Task: estimate the r2SCAN+rVV10 and r2SCAN result for Sr2ScGaSe5 (Cmc21).
Answer: hole polaron mass 1.6 m_e